1. hexagonal Nb2SiC (space group P6_3/mmc): DFT (r2SCAN) atomic volume 14 Å³/atom
2. Sr2Cu2AlGaN2 (space group P21/m), 2 + 2 superlattice: HSE12s atomic volume 17 Å³/atom